Relaxed structures from a DFT study of one He atom in amorphous GeSe

They can include metastable forms, forms that only their symmetry keeps from distorting, and reference structures, such as a clean host or a free molecule. Many lattices were held, and may come from another functional. Learned potentials proposed many of the starting structures, and made any amorphous part.

A cell of the film with one added He (52 Ge, 1 He and 52 Se atoms), relaxed in r2SCAN+rVV10:
105
Lattice="14.0335 0.3894 -0.0384 0.3853 14.0946 -0.0545 -0.0326 -0.0548 14.224" pbc="T T T"
Ge 6.06 0.735 -0.01
Ge 6.962 4.549 -0.021
Ge 8.613 1.067 0.092
Se 0.402 7.619 0.094
Se 12.146 5.145 0.219
Ge 0.398 5.298 0.409
Ge 4.162 7.998 0.975
Se 8.825 5.852 1.131
Se 8.362 11.89 1.103
Ge 4.302 11.896 1.183
Ge 2.981 2.188 1.257
Se 6.578 8.296 1.437
Ge 10.481 11.039 1.86
Ge 6.432 10.678 2.027
Se 4.881 0.786 2.201
Se 13.001 1.728 2.211
Se 0.329 10.425 2.286
Se 8.206 2.009 2.446
Se 4.944 4.638 2.445
Se 1.266 4.651 2.518
Ge 0.589 8.099 2.474
Ge 9.398 4.082 2.555
Se 10.479 8.92 2.954
Ge 1.315 1.323 3.108
Ge 2.952 7.779 3.063
Ge 11.749 3.489 3.239
Se 11.355 12.772 3.199
Se 2.08 13.105 3.414
Ge 5.923 2.674 3.659
Ge 7.735 7.908 3.751
Se 3.587 9.966 3.757
Ge 13.342 5.291 3.893
Ge 13.012 11.302 4.196
Ge 3.89 5.855 4.287
Se 7.242 10.436 4.351
Ge 13.364 7.721 4.455
Se 8.471 4.875 4.623
Se 11.277 2.177 5.153
Ge 11.573 9.391 5.164
Ge 0.756 12.412 5.301
Se 5.708 7.12 5.377
Ge 1.214 1.755 5.528
Ge 5.155 9.547 5.52
Se 7.106 14.172 5.485
Se 0.234 3.999 5.985
Ge 9.391 3.243 6.078
Se 1.15 7.5 6.071
Se 3.378 1.711 6.434
Ge 2.362 5.39 6.399
Se 2.249 11.086 6.597
Ge 9.662 11.406 6.561
Se 13.889 0.585 6.74
Ge 8.078 1.313 6.982
Ge 5.797 12.681 6.995
Se 10.427 13.93 7.006
Se 8.808 7.99 7.077
Se 6.465 4.846 7.825
Se 10.348 4.468 7.902
Ge 4.47 9.032 8.016
Ge 8.526 5.923 8.236
Se 13.284 10.832 8.202
Se 7.748 11.549 8.245
He 12.489 7.303 8.289
Ge 7.058 9.199 8.368
Ge 2.548 12.4 8.589
Ge 11.005 11.137 8.718
Ge 2.834 0.933 8.774
Ge 3.608 5.97 8.86
Se 5.601 14.089 9.127
Ge 7.1 1.519 9.285
Se 0.439 3.456 9.31
Ge 10.748 13.519 9.371
Se 4.188 10.849 9.607
Se 3.828 3.69 9.877
Ge 0.438 11.831 9.863
Ge 6.201 3.773 10.019
Se 1.543 6.853 10.206
Ge 12.964 14.115 10.21
Se 5.376 7.247 10.545
Ge 8.305 8.842 10.52
Se 8.828 6.384 10.612
Se 10.599 9.661 10.584
Ge 13.53 2.224 10.683
Se 8.649 0.451 10.752
Ge 0.273 5.05 11.102
Se 11.435 3.31 11.355
Ge 6.696 5.58 11.762
Ge 3.339 8.023 11.883
Ge 11.87 5.73 11.963
Se 0.675 10.749 11.962
Ge 3.431 0.109 12.098
Se 12.107 13.962 12.459
Ge 9.485 11.285 12.553
Se 7.775 9.438 12.692
Se 4.786 2.129 12.764
Se 8.497 3.046 12.991
Se 1.642 3.966 12.97
Ge 0.22 1.903 13.096
Se 5.525 12.69 13.241
Se 3.94 6.254 13.577
Ge 13.469 12.282 13.748
Ge 11.828 2.462 13.852
Se 1.716 0.234 14.048
Se 11.479 10.448 13.983
Se 3.527 9.919 14.054

A cell of the film with one added He (52 Ge, 1 He and 52 Se atoms), relaxed in r2SCAN+rVV10:
105
Lattice="14.0335 0.3894 -0.0384 0.3853 14.0946 -0.0545 -0.0326 -0.0548 14.224" pbc="T T T"
Ge 6.057 0.741 -0.006
Ge 6.953 4.537 -0.008
Ge 8.611 1.067 0.099
Se 0.381 7.623 0.087
Se 12.128 5.139 0.176
Ge 0.377 5.3 0.39
Ge 4.171 7.994 0.974
Se 8.361 11.907 1.111
Se 8.793 5.834 1.179
Ge 4.303 11.89 1.181
Ge 2.979 2.191 1.264
Se 6.59 8.297 1.423
Ge 10.487 11.066 1.864
Ge 6.438 10.678 2.026
Se 4.877 0.782 2.204
Se 12.998 1.734 2.21
Se 0.338 10.429 2.287
Se 4.932 4.624 2.448
Se 8.203 1.987 2.463
Se 1.252 4.653 2.497
Ge 0.591 8.1 2.465
Ge 9.386 4.062 2.587
Se 10.482 8.932 2.935
Ge 1.311 1.324 3.112
Ge 2.954 7.776 3.057
Ge 11.747 3.49 3.248
Se 11.364 12.785 3.219
Se 2.083 13.107 3.414
Ge 5.917 2.664 3.667
Ge 7.742 7.897 3.732
Se 3.589 9.962 3.754
Ge 13.341 5.295 3.887
Ge 13.02 11.302 4.199
Ge 3.888 5.852 4.286
Se 7.244 10.43 4.348
Ge 13.367 7.723 4.447
Se 8.457 4.856 4.65
Se 11.291 2.19 5.175
Ge 11.572 9.391 5.152
Ge 0.763 12.41 5.304
Se 5.715 7.111 5.365
Ge 1.216 1.756 5.532
Ge 5.158 9.537 5.514
Se 7.114 14.184 5.495
Se 0.237 4.005 5.981
Ge 9.406 3.249 6.111
Se 1.15 7.505 6.065
Se 3.381 1.718 6.436
Ge 2.361 5.395 6.4
Se 2.256 11.083 6.598
Ge 9.664 11.404 6.565
Se 13.896 0.581 6.745
Ge 8.088 1.315 6.998
Ge 5.801 12.689 6.999
Se 10.433 13.927 7.011
Se 8.814 7.997 7.084
Se 6.481 4.861 7.845
Se 10.362 4.486 7.929
Ge 4.473 9.025 8.011
Se 13.288 10.806 8.214
Se 7.749 11.551 8.245
Ge 8.539 5.941 8.264
Ge 7.057 9.201 8.36
Ge 2.556 12.391 8.593
Ge 11.01 11.13 8.723
Ge 2.842 0.93 8.778
Ge 3.619 5.973 8.861
Se 5.609 14.09 9.135
Ge 7.107 1.523 9.298
Se 0.462 3.421 9.289
Ge 10.757 13.515 9.373
Se 4.197 10.84 9.606
Se 3.838 3.691 9.878
Ge 0.447 11.812 9.865
Ge 6.209 3.78 10.033
Se 1.539 6.839 10.193
Ge 12.979 14.098 10.205
Ge 8.281 8.87 10.524
Se 8.818 6.408 10.645
Se 5.367 7.256 10.564
Se 10.578 9.678 10.606
Ge 13.557 2.198 10.675
Se 8.657 0.443 10.759
Ge 0.284 5.02 11.074
Se 11.448 3.269 11.328
Ge 6.687 5.589 11.782
Ge 11.882 5.686 11.901
Ge 3.316 8.006 11.891
Se 0.686 10.742 11.971
Ge 3.431 0.116 12.101
Ge 9.483 11.333 12.545
Se 12.125 13.958 12.455
Se 7.691 9.558 12.649
Se 4.786 2.137 12.768
Se 8.512 3.055 13.009
Se 1.643 3.964 12.968
Ge 0.227 1.898 13.095
Se 5.524 12.698 13.241
He 10.193 7.706 13.5
Se 3.93 6.241 13.588
Ge 11.828 2.452 13.833
Ge 13.498 12.298 13.756
Se 3.538 9.911 14.047
Se 11.494 10.507 13.99
Se 1.721 0.233 14.052

A cell of the film with one added He (52 Ge, 1 He and 52 Se atoms), relaxed in r2SCAN+rVV10:
105
Lattice="14.0335 0.3894 -0.0384 0.3853 14.0946 -0.0545 -0.0326 -0.0548 14.224" pbc="T T T"
Ge 6.057 0.735 -0.009
Ge 6.961 4.543 -0.023
Ge 8.61 1.063 0.095
Se 0.408 7.621 0.105
Se 12.144 5.147 0.207
Ge 0.396 5.299 0.403
Ge 4.168 7.987 0.98
Se 8.826 5.848 1.122
Se 8.36 11.882 1.112
Ge 4.306 11.885 1.185
Ge 2.981 2.192 1.254
Se 6.584 8.281 1.454
Ge 10.49 11.033 1.847
Ge 6.433 10.665 2.033
Se 4.877 0.787 2.201
Se 12.998 1.73 2.208
Se 0.334 10.426 2.281
Se 8.201 2.009 2.448
Se 4.948 4.644 2.449
Se 1.261 4.65 2.513
Ge 0.594 8.1 2.479
Ge 9.394 4.082 2.553
Se 10.484 8.917 2.948
Ge 1.313 1.326 3.103
Ge 2.954 7.777 3.067
Ge 11.746 3.493 3.234
Se 11.357 12.77 3.188
Se 2.082 13.108 3.41
Ge 5.918 2.675 3.659
Ge 7.733 7.902 3.771
Se 3.587 9.966 3.758
Ge 13.339 5.295 3.89
Ge 13.015 11.306 4.189
Ge 3.888 5.852 4.291
Se 7.24 10.431 4.36
Ge 13.367 7.722 4.458
Se 8.469 4.878 4.62
Se 11.277 2.184 5.151
Ge 11.576 9.396 5.158
Ge 0.756 12.417 5.295
Se 5.702 7.117 5.386
Ge 1.212 1.759 5.523
Ge 5.15 9.545 5.524
Se 7.103 14.18 5.481
Se 0.226 4 5.984
Ge 9.396 3.253 6.081
Se 1.15 7.5 6.076
Se 3.379 1.72 6.424
Ge 2.357 5.385 6.4
Ge 9.676 11.404 6.548
Se 2.237 11.085 6.595
Se 13.889 0.587 6.736
Ge 8.08 1.318 6.976
Ge 5.8 12.681 6.992
Se 10.428 13.934 6.994
Se 8.798 8.001 7.082
Se 6.48 4.842 7.823
Se 10.359 4.484 7.898
Ge 4.453 9.035 8.011
Ge 8.533 5.932 8.243
Se 7.755 11.547 8.23
Se 13.299 10.766 8.292
Ge 7.036 9.204 8.356
Ge 2.549 12.409 8.577
Ge 11.009 11.137 8.716
Ge 2.842 0.938 8.765
Ge 3.637 5.944 8.836
Se 5.604 14.089 9.123
Ge 7.104 1.516 9.28
Se 0.447 3.441 9.3
Ge 10.753 13.522 9.356
Se 4.188 10.855 9.599
Se 3.843 3.677 9.873
Ge 0.455 11.844 9.877
Ge 6.215 3.768 10.016
Se 1.581 6.82 10.167
Ge 12.965 14.115 10.201
Se 5.374 7.236 10.546
Ge 8.25 8.855 10.521
Se 8.823 6.402 10.617
Se 10.523 9.699 10.587
Se 8.652 0.441 10.742
Ge 13.537 2.217 10.679
Ge 0.277 5.045 11.081
Se 11.438 3.299 11.346
He 13.191 8.574 11.472
Ge 6.701 5.573 11.761
Ge 11.867 5.714 11.945
Ge 3.333 7.996 11.882
Se 0.81 10.902 12.028
Ge 3.426 0.107 12.1
Se 12.094 13.966 12.447
Ge 9.435 11.304 12.562
Se 7.728 9.451 12.696
Se 4.784 2.131 12.766
Se 8.497 3.039 12.989
Se 1.639 3.967 12.964
Ge 0.222 1.904 13.095
Se 5.522 12.691 13.242
Se 3.945 6.24 13.586
Ge 11.827 2.459 13.845
Ge 13.46 12.323 13.768
Se 11.468 10.463 13.957
Se 1.718 0.242 14.055
Se 3.553 9.905 14.051

A cell of the film with one added He (52 Ge, 1 He and 52 Se atoms), relaxed in r2SCAN+rVV10:
105
Lattice="14.0335 0.3894 -0.0384 0.3853 14.0946 -0.0545 -0.0326 -0.0548 14.224" pbc="T T T"
Ge 6.954 4.552 -0.02
Ge 8.612 1.073 0.087
Se 0.391 7.616 0.1
Se 12.129 5.149 0.204
Ge 0.382 5.295 0.404
Ge 4.153 7.991 0.976
Se 8.811 5.857 1.137
Se 8.364 11.882 1.099
Ge 2.967 2.194 1.242
Ge 4.302 11.897 1.176
Se 6.57 8.29 1.435
Ge 10.482 11.032 1.859
Ge 6.434 10.672 2.025
Se 4.872 0.799 2.176
Se 12.978 1.754 2.205
Se 0.3 10.405 2.295
Se 8.199 2.009 2.442
Se 4.935 4.637 2.444
Se 1.251 4.648 2.514
Ge 0.575 8.083 2.481
Ge 9.376 4.09 2.566
Se 10.472 8.907 2.949
Ge 1.298 1.331 3.093
Ge 2.94 7.766 3.062
Ge 11.727 3.505 3.24
Se 11.343 12.756 3.219
Se 1.972 13.097 3.336
Ge 5.915 2.67 3.65
Ge 7.736 7.894 3.743
Se 3.576 9.949 3.754
Ge 13.336 5.288 3.901
Ge 12.994 11.28 4.216
Ge 3.883 5.849 4.289
He 4.886 12.653 4.251
Se 7.243 10.42 4.35
Ge 13.357 7.71 4.467
Se 8.434 4.861 4.635
Se 11.265 2.182 5.149
Ge 11.553 9.368 5.17
Ge 0.737 12.41 5.287
Se 5.702 7.11 5.377
Ge 1.219 1.745 5.518
Ge 5.152 9.532 5.513
Se 7.107 14.191 5.532
Se 0.237 3.988 5.986
Ge 9.391 3.25 6.093
Se 1.143 7.499 6.079
Se 3.389 1.688 6.408
Ge 2.358 5.389 6.403
Se 2.287 11.131 6.563
Ge 9.663 11.413 6.575
Se 13.88 0.584 6.724
Ge 8.09 1.321 7.013
Se 10.439 13.934 7.022
Se 8.803 8.001 7.08
Ge 5.826 12.68 7.074
Se 6.48 4.847 7.834
Se 10.37 4.498 7.888
Ge 4.481 9.04 8.015
Ge 8.537 5.933 8.242
Se 13.31 10.825 8.201
Se 7.783 11.554 8.298
Ge 7.066 9.206 8.382
Ge 2.559 12.42 8.577
Ge 11.032 11.132 8.717
Ge 2.848 0.948 8.765
Ge 3.615 5.976 8.858
Se 5.615 14.115 9.172
Ge 7.123 1.535 9.318
Se 0.447 3.452 9.303
Ge 10.761 13.513 9.383
Se 4.199 10.867 9.595
Se 3.836 3.699 9.876
Ge 0.457 11.835 9.854
Ge 6.208 3.786 10.032
Se 1.544 6.854 10.197
Ge 12.978 14.112 10.21
Se 5.377 7.26 10.548
Ge 8.323 8.838 10.525
Se 8.834 6.379 10.621
Se 10.617 9.658 10.585
Ge 13.53 2.226 10.676
Se 8.667 0.445 10.775
Ge 0.272 5.051 11.09
Se 11.432 3.31 11.338
Ge 6.693 5.595 11.771
Ge 11.869 5.727 11.941
Ge 3.332 8.023 11.881
Se 0.699 10.752 11.953
Ge 3.429 0.109 12.085
Ge 9.508 11.284 12.545
Se 12.132 13.957 12.464
Se 4.783 2.132 12.748
Se 7.792 9.443 12.695
Se 8.496 3.057 12.991
Se 1.634 3.969 12.968
Ge 0.212 1.906 13.09
Se 5.522 12.69 13.234
Se 3.934 6.251 13.573
Ge 13.5 12.28 13.745
Ge 11.82 2.468 13.846
Se 1.713 0.239 14.034
Se 11.494 10.452 13.987
Se 3.524 9.915 14.057
Ge 6.026 0.684 14.198

A cell of the film with one added He (52 Ge, 1 He and 52 Se atoms), relaxed in r2SCAN+rVV10:
105
Lattice="14.0335 0.3894 -0.0384 0.3853 14.0946 -0.0545 -0.0326 -0.0548 14.224" pbc="T T T"
Ge 6.071 0.745 0.027
Ge 6.965 4.536 0.016
Ge 8.624 1.068 0.128
Se 0.394 7.617 0.106
Se 12.134 5.128 0.189
Ge 0.381 5.294 0.411
Ge 4.196 7.989 0.998
Se 8.375 11.904 1.137
Se 8.806 5.835 1.206
Ge 4.315 11.887 1.199
Ge 2.988 2.191 1.299
Se 6.613 8.298 1.449
Ge 10.5 11.058 1.888
Ge 6.45 10.678 2.051
Se 4.888 0.778 2.235
Se 13.008 1.731 2.235
Se 0.347 10.424 2.309
Se 8.215 1.988 2.493
Se 4.942 4.616 2.475
Se 1.256 4.65 2.519
Ge 0.604 8.095 2.483
Ge 9.399 4.062 2.611
Se 10.491 8.927 2.965
Ge 1.318 1.318 3.142
Ge 2.968 7.775 3.075
Se 11.379 12.777 3.242
Ge 11.758 3.488 3.269
Se 2.094 13.102 3.443
Ge 5.927 2.661 3.701
Ge 7.76 7.893 3.765
Se 3.603 9.958 3.778
Ge 13.348 5.293 3.913
Ge 13.035 11.295 4.226
Ge 3.894 5.849 4.306
Se 7.255 10.427 4.375
Ge 13.379 7.72 4.467
Se 8.48 4.858 4.678
Se 11.307 2.185 5.196
Ge 11.587 9.384 5.18
Ge 0.779 12.403 5.336
Se 5.723 7.103 5.387
Ge 5.171 9.529 5.539
Se 7.131 14.184 5.517
Ge 1.224 1.749 5.563
Se 0.244 4.002 6.007
Ge 9.426 3.247 6.137
Se 1.159 7.5 6.088
Ge 2.369 5.39 6.42
Se 3.392 1.714 6.462
Se 2.277 11.079 6.623
Ge 9.687 11.399 6.583
Se 13.906 0.573 6.776
Ge 8.108 1.312 7.02
Ge 5.82 12.688 7.02
Se 10.452 13.922 7.028
Se 8.832 7.992 7.099
Se 6.497 4.858 7.865
Se 10.378 4.483 7.958
Ge 4.493 9.015 8.037
Se 13.305 10.784 8.239
Ge 8.554 5.939 8.283
Se 7.769 11.545 8.261
Ge 7.074 9.197 8.372
Ge 2.579 12.379 8.624
Ge 11.029 11.124 8.743
Ge 2.867 0.925 8.808
Ge 3.636 5.958 8.881
Se 5.634 14.085 9.159
Ge 7.133 1.517 9.322
Se 0.482 3.401 9.312
Ge 10.78 13.509 9.39
Se 4.222 10.83 9.633
Se 3.86 3.678 9.9
Ge 0.469 11.784 9.891
Ge 6.233 3.774 10.051
Se 1.555 6.821 10.216
Ge 13.005 14.078 10.224
Ge 8.289 8.87 10.537
Se 5.38 7.248 10.591
Se 10.586 9.677 10.627
Ge 13.581 2.178 10.7
Se 8.834 6.409 10.664
Se 8.687 0.444 10.78
Ge 0.296 5.005 11.093
Se 11.467 3.247 11.343
Ge 6.708 5.583 11.802
Ge 11.891 5.667 11.911
Ge 3.326 7.988 11.921
Se 0.694 10.719 12
Ge 3.449 0.123 12.131
Se 12.13 13.939 12.467
Ge 9.483 11.331 12.565
Se 7.684 9.564 12.657
Se 4.802 2.143 12.8
Se 8.533 3.055 13.037
Se 1.653 3.958 12.992
Ge 0.243 1.89 13.12
Se 5.542 12.703 13.267
He 10.164 7.706 13.425
Se 3.946 6.229 13.62
Ge 11.84 2.431 13.849
Ge 13.498 12.282 13.775
Se 11.494 10.492 14.01
Se 1.739 0.23 14.08
Se 3.559 9.903 14.067

A cell of the film with one added He (52 Ge, 1 He and 52 Se atoms), relaxed in r2SCAN+rVV10:
105
Lattice="14.0335 0.3894 -0.0384 0.3853 14.0946 -0.0545 -0.0326 -0.0548 14.224" pbc="T T T"
Ge 8.611 1.07 0.03
Se 0.387 7.616 0.034
Se 12.138 5.136 0.159
Ge 0.389 5.295 0.349
Ge 4.168 7.996 0.911
Se 8.358 11.891 1.037
Se 8.825 5.851 1.064
Ge 4.301 11.888 1.121
Ge 2.979 2.193 1.191
Se 6.583 8.295 1.367
Ge 10.479 11.038 1.786
Ge 6.436 10.676 1.961
Se 4.878 0.789 2.136
Se 13 1.733 2.156
Se 0.334 10.429 2.219
Se 8.201 2.011 2.385
Se 4.941 4.637 2.384
Ge 0.592 8.101 2.411
Ge 9.393 4.085 2.496
Se 1.256 4.652 2.459
Se 10.48 8.918 2.881
Ge 1.315 1.334 3.047
Ge 2.956 7.781 2.997
Se 11.351 12.772 3.126
Ge 11.744 3.492 3.183
Se 2.082 13.116 3.352
Ge 5.918 2.674 3.596
Ge 7.737 7.904 3.68
Se 3.587 9.968 3.694
Ge 13.335 5.295 3.841
Ge 13.013 11.309 4.125
Ge 3.888 5.856 4.225
Se 7.245 10.43 4.284
Ge 13.366 7.727 4.394
Se 8.466 4.879 4.562
Se 11.269 2.175 5.093
Ge 11.572 9.399 5.09
Ge 0.753 12.422 5.234
Se 5.709 7.12 5.309
Se 7.093 14.16 5.418
Ge 1.214 1.763 5.468
Ge 5.155 9.547 5.456
Se 0.231 4.005 5.934
Ge 9.378 3.237 6.012
Se 1.148 7.508 6.012
Ge 2.359 5.397 6.34
Se 3.378 1.713 6.373
Se 2.24 11.09 6.529
Ge 9.656 11.404 6.492
Se 13.886 0.591 6.677
Ge 8.061 1.308 6.911
Ge 5.788 12.673 6.936
Se 10.415 13.93 6.939
Se 8.807 7.986 7.015
Se 10.325 4.447 7.849
Se 6.447 4.854 7.763
Ge 4.464 9.025 7.949
Se 13.281 10.829 8.138
Ge 8.514 5.919 8.174
Se 7.743 11.541 8.18
Ge 7.054 9.189 8.302
He 12.377 7.27 8.413
Ge 2.544 12.396 8.525
Ge 11.002 11.136 8.65
Ge 2.829 0.929 8.71
Ge 3.605 5.971 8.803
Se 5.595 14.087 9.065
Ge 7.092 1.519 9.219
Se 0.427 3.449 9.247
Ge 10.742 13.52 9.303
Se 4.179 10.838 9.542
Se 3.819 3.689 9.816
Ge 0.433 11.827 9.799
Ge 6.193 3.773 9.954
Se 1.533 6.845 10.146
Ge 12.96 14.11 10.145
Se 8.821 6.38 10.55
Se 5.365 7.252 10.498
Ge 8.299 8.839 10.454
Se 10.59 9.664 10.519
Ge 13.529 2.216 10.623
Se 8.642 0.449 10.684
Ge 0.252 5.046 11.037
Se 11.428 3.295 11.298
Ge 6.688 5.578 11.7
Ge 3.315 8.002 11.833
Ge 11.851 5.715 11.903
Se 0.674 10.745 11.898
Ge 3.428 0.111 12.035
Se 12.103 13.958 12.394
Ge 9.493 11.292 12.462
Se 7.768 9.459 12.619
Se 4.784 2.132 12.7
Se 8.489 3.046 12.925
Se 1.628 3.965 12.906
Ge 0.215 1.898 13.037
Se 5.521 12.693 13.176
Se 3.928 6.239 13.529
Ge 13.466 12.278 13.682
Ge 11.825 2.453 13.796
Se 11.477 10.45 13.91
Se 1.716 0.235 13.988
Se 3.531 9.914 13.987
Ge 6.026 0.681 14.149
Ge 6.925 4.493 14.142

A cell of the film with one added He (52 Ge, 1 He and 52 Se atoms), relaxed in r2SCAN+rVV10:
105
Lattice="14.1155 0.3093 -0.1191 0.3107 13.9028 0.3472 -0.1155 0.3459 13.9422" pbc="T T T"
Se 10.928 13.734 0.405
Ge 12.928 8.239 0.48
Ge 9.563 7.133 0.67
Ge 10.981 2.106 0.761
Se 4.244 5.17 0.907
Se 0.467 10.817 0.88
Se 11.69 6.175 0.972
Se 6.737 0.727 1.072
Ge 5.429 11.519 1.428
Se 0.893 7.137 1.469
Ge 13.285 2.152 1.623
Ge 7.283 3.615 1.893
Se 7.669 6.126 1.897
Se 9.44 9.195 1.884
Ge 3.897 9.626 2.066
Ge 1.86 13.332 2.218
Se 0.19 3.884 2.276
Ge 11.736 9.455 2.329
Se 2.912 1.562 2.396
Ge 1.478 9.267 2.421
Ge 9.749 12.645 2.405
Ge 9.493 2.666 2.585
Ge 6.841 12.829 3.132
Se 4.81 7.747 3.256
Se 11.857 11.627 3.259
Se 13.58 0.666 3.497
Ge 5.517 3.064 3.594
Ge 4.757 0.61 3.735
Se 9.692 0.628 3.778
Se 10.623 4.313 3.858
Se 3.244 11.877 3.892
Se 12.49 8.107 4.311
Se 3.783 4.541 4.368
Ge 2.329 2.621 4.571
Ge 0.501 9.044 4.735
Se 7.427 10.027 4.656
He 0.295 5.282 4.972
Ge 13.933 2.572 5.064
Se 7.223 3.567 5.193
Ge 5.557 8.639 5.323
Ge 11.342 2.885 5.713
Se 9.097 7.077 5.798
Ge 10.739 9.328 5.841
Se 14.143 11.333 5.815
Se 2.011 7.655 5.919
Ge 7.677 1.03 5.955
Se 3.822 1.185 6.025
Ge 2.307 11.723 6.056
Ge 6.719 6.874 6.678
Ge 3.978 10.02 6.763
Ge 7.633 10.836 6.872
Se 0.051 0.486 7.039
Ge 5.918 4.491 7.075
Se 12.119 4.934 7.097
Se 9.384 12.482 7.128
Se 5.531 11.82 7.341
Se 9.498 2.213 7.373
Se 2.337 4.85 7.706
Ge 9.998 5.963 7.747
Ge 2.72 13.547 7.78
Se 12.048 9.042 7.928
Ge 0.771 6.78 7.983
Ge 8.295 4.197 8.063
Se 6.424 0.681 8.283
Ge 8.264 9.315 8.738
Se 6.414 7.788 8.919
Ge 13.854 1.853 9.142
Ge 10.33 7.955 9.174
Ge 3.189 9.72 9.168
Ge 8.431 13.039 9.297
Ge 12.234 3.851 9.498
Se 1.041 10.944 9.533
Ge 5.477 2.725 9.792
Ge 1.955 4.128 9.901
Ge 11.909 12.414 10
Se 1.997 1.795 10.094
Se 2.288 7.707 10.189
Se 7.668 4.09 10.412
Se 13.959 5.296 10.542
Se 8.184 10.967 10.485
Se 10.055 14.153 10.62
Se 4.483 11.104 10.674
Se 13.577 13.999 11.004
Se 3.902 4.683 11.243
Ge 0.646 9.203 11.305
Ge 2.353 12.493 11.261
Se 5.534 0.852 11.407
Ge 10.968 6.991 11.398
Ge 12.406 9.042 11.923
Ge 8.604 2.731 12.223
Se 11.847 11.327 12.239
Ge 5.563 9.4 12.265
Se 8.843 7.814 12.355
Se 10.688 3.778 12.737
Ge 8.597 14.067 12.879
Ge 1.826 10.643 12.952
Ge 4.635 1.51 13.545
Ge 3.216 3.797 13.462
Se 6.753 3.908 13.458
Ge 6.108 6.419 13.64
Se 0.227 1.564 13.706
Ge 0.641 4.047 13.732
Se 3.493 9 13.681
Se 6.795 10.912 13.807
Se 3.684 13.255 14.172

A cell of the film with one added He (52 Ge, 1 He and 52 Se atoms), relaxed in r2SCAN+rVV10:
105
Lattice="14.1155 0.3093 -0.1191 0.3107 13.9028 0.3472 -0.1155 0.3459 13.9422" pbc="T T T"
Se 10.96 13.759 0.407
Ge 12.923 8.248 0.466
Ge 9.565 7.141 0.665
Ge 10.994 2.132 0.769
Se 4.254 5.176 0.913
Se 0.469 10.826 0.868
Se 11.691 6.184 0.971
Se 6.737 0.732 1.074
Se 0.9 7.146 1.421
Ge 5.42 11.525 1.426
Ge 13.292 2.205 1.656
Ge 7.289 3.631 1.89
Se 7.671 6.141 1.898
Se 9.441 9.214 1.862
Ge 3.892 9.627 2.059
Ge 1.844 13.347 2.234
Se 0.203 3.932 2.33
Ge 11.736 9.461 2.32
Se 2.919 1.565 2.402
Ge 1.473 9.266 2.403
Ge 9.768 12.654 2.389
Ge 9.493 2.682 2.582
Ge 6.846 12.824 3.125
Se 4.794 7.742 3.251
Se 11.871 11.63 3.256
Se 13.595 0.719 3.527
Ge 5.535 3.06 3.592
Ge 4.774 0.609 3.724
Se 9.673 0.638 3.763
Se 10.628 4.319 3.863
Se 3.226 11.876 3.886
Se 12.474 8.086 4.286
Se 3.805 4.538 4.373
Ge 2.359 2.619 4.581
Ge 0.495 8.996 4.711
Se 7.41 10.009 4.657
Ge 13.976 2.645 5.076
Se 7.237 3.557 5.195
Ge 5.546 8.615 5.323
Ge 11.359 2.884 5.71
Se 9.088 7.067 5.798
Se 1.955 7.525 5.847
Ge 10.728 9.318 5.826
Se 14.155 11.266 5.828
Ge 7.681 1.019 5.96
Se 3.844 1.17 6.018
Ge 2.301 11.702 6.054
He 11.973 13.431 6.277
Ge 6.712 6.855 6.682
Ge 3.976 10.004 6.763
Ge 7.61 10.806 6.877
Se 0.105 0.539 7.049
Ge 5.923 4.47 7.077
Se 12.129 4.938 7.1
Se 9.351 12.45 7.138
Se 5.513 11.801 7.339
Se 9.512 2.198 7.372
Se 2.311 4.803 7.712
Ge 10 5.955 7.746
Ge 2.739 13.537 7.78
Ge 0.739 6.733 7.943
Se 12.032 9.043 7.918
Ge 8.305 4.181 8.062
Se 6.417 0.666 8.286
Ge 8.248 9.294 8.744
Se 6.4 7.764 8.924
Ge 13.88 1.86 9.165
Ge 10.323 7.948 9.17
Ge 3.182 9.703 9.165
Ge 8.415 13.018 9.307
Ge 12.248 3.851 9.509
Se 1.043 10.945 9.529
Ge 5.477 2.712 9.798
Ge 1.962 4.124 9.928
Ge 11.914 12.421 9.999
Se 2.014 1.792 10.144
Se 2.269 7.697 10.175
Se 7.674 4.077 10.409
Se 8.173 10.946 10.494
Se 13.967 5.289 10.577
Se 10.045 14.144 10.616
Se 4.48 11.094 10.664
Se 13.582 14.001 11.016
Se 3.918 4.694 11.246
Ge 0.643 9.2 11.297
Ge 2.356 12.489 11.254
Se 5.546 0.844 11.419
Ge 10.971 6.991 11.393
Ge 12.401 9.047 11.914
Ge 8.614 2.736 12.229
Se 11.832 11.329 12.232
Se 8.843 7.806 12.35
Ge 5.57 9.405 12.261
Se 10.694 3.793 12.737
Ge 1.828 10.64 12.943
Ge 8.615 14.073 12.891
Ge 4.634 1.51 13.548
Ge 3.227 3.808 13.462
Se 6.758 3.916 13.458
Ge 6.112 6.428 13.64
Se 0.226 1.621 13.731
Se 3.498 9.002 13.672
Ge 0.66 4.097 13.769
Se 6.787 10.931 13.801
Se 3.668 13.267 14.183
